Computed values

[r2SCAN] hexagonal YCuPb (space group No. 186): density = 8.89 g/cm³, energy above competing phases = 21 meV/atom, cohesive energy = 4.12 eV/atom, states at Fermi level = 0.12 per eV per atom
[PBE] tetragonal AcRu2Si2 (space group No. 139): density = 8.48 g/cm³, energy above competing phases = -140 meV/atom, cohesive energy = 6.08 eV/atom, states at Fermi level = 0.35 per eV per atom
[r2SCAN+rVV10] orthorhombic CuSe3Br(010) surface (space group No. 53): semilocal ionisation energy = 5.33 eV, semilocal electron affinity = 4.25 eV
[r2SCAN+rVV10] B19 TiPt(001) surface: work function = 4.80 eV